Simulation summary

At the rev-vdW-DF2 level, H$_{2}$O* + O* → 2 OH* on the Rh(111) surface shows a length of the breaking O-H bond in the transition state of 1.32 Å, a transition-state H–O distance for the bond being formed of 1.14 Å, a modulus of the imaginary harmonic frequency of the transition structure on a rigid slab of 608 1/cm, a net atomic Bader charges summed over the adsorbate in the transition state of -0.81 e and a ΔZPE‡ (forward) of -0.10 eV.